| Compound | Space group | Case | Theory | Remark | Result | lab value |
|---|---|---|---|---|---|---|
| Ca1 O6 Ru2 Sr1 | I-42m | +2.4% biaxial strain in the (001) plane | MACE-MPA-0 (machine-learned potential) | - | strain energy Es 6.838 meV/atom; mean in-plane stress σ∥ (positive = tensile) 3.719 GPa | - |
| rock-salt GdN | - | -1.5% biaxial strain in the (001) plane | PET-OMat-S (machine-learned potential) | - | strain energy Es 7.172 meV/atom; mean in-plane stress σ∥ (positive = tensile) -5.181 GPa | - |
| B2 CoGa | Pm-3m | - | PBEsol | - | electronic density of states near the Fermi level (within about 0.2 eV) 0.596 states/eV per atom; mean magnitude of the group velocity on the Fermi surface 2.618 10⁵ m/s | - |
| Li1 Zr1 | Pm-3m | - | PBEsol | - | electronic density of states near the Fermi level (within about 0.2 eV) 1.017 states/eV per atom; mean magnitude of the group velocity on the Fermi surface 3.299 10⁵ m/s; Hill-averaged shear modulus GH 23.35 GPa; VRH Young's modulus 62.11 GPa; elastic stiffness c11 71.07 GPa; elastic stiffness c12 55.86 GPa | - |
| WMo3Te8 | Pmm2 | - | r²SCAN | doubtful: it includes the strain energy of another functional's geometry | formation energy -0.3 eV atom⁻¹ | - |
| Al1 Sb1 | - | -1.2% biaxial strain in the (111) plane | PBEsol | - | hole conductivity effective mass (directional harmonic mean) 0.181 m₀; strain energy Es 3.181 meV/atom; mean in-plane stress σ∥ (positive = tensile) -1.437 GPa | unstrained Al1 Sb1 (F-43m): hole mass 0.4 m_e (mean value) |
| Nb7 Zr1 | P2/m | -2.25% biaxial strain in the (100) plane, other dimensions held | SevenNet-0 (machine-learned potential) | - | strain energy Es 21.32 meV/atom; mean in-plane stress σ∥ (positive = tensile) -8.503 GPa | - |
| MgGeO3 | Cm | - | r²SCAN | - | shortest O nearest-neighbour distance 1.718 angstrom | - |